{"compound": "In2SeS", "space_group": "P-6m2", "system": "P-6m2 order with 0% unlike pairs", "method": "PBEsol0", "remark": "doubtful: it includes the strain energy of another functional's geometry", "relative energy vs. the P-6m2 ordering with 33% heteroatomic pairs [meV per atom]": -0.587}